DFT results

Pd3SeS3Te2 in No. 156 was studied in rev-vdW-DF2, where its E_f equals -0.29 eV per atom.